Calculated properties

Formula & Space group & Case & Method & Remark & Result \\
\hline
monoclinic hafnia & - & Re atom occupying a Hf lattice site (Re_Hf), total spin moment of 1 μB in the -4 charge state and 0 μB in the -5 charge state & HISS & an unsure charge correction & configuration-coordinate difference ΔQ between the q = -4 and q = -5 equilibrium geometries 2.36 amu^½ Å; maximum atomic displacement between charge states -4 and -5 0.13 angstrom \\
beta-Si3N4 & P63/m & Ge on Si's site next to a vacancy of N, on the N site with 3 Si neighbours at a mean 1.74 Å, net spin 0 μB at charge +1 and 1 μB at charge 0, in a metastable form at charge 0 & HSE & - & configuration-coordinate difference ΔQ between the q = +1 and q = 0 equilibrium geometries 2.04 amu^½ Å; maximum atomic displacement between charge states +1 and 0 0.16 angstrom \\